Simulation summary

K<sub>4</sub>NiPdTe<sub>4</sub> (C2/m) by HSE06 => calculated energy gap 0.98 eV